Computed values

Formula  Symmetry  Functional  Atomic volume [Å^3/atom]
AlB4N3P2  R3m  r2SCAN meta-GGA  9.1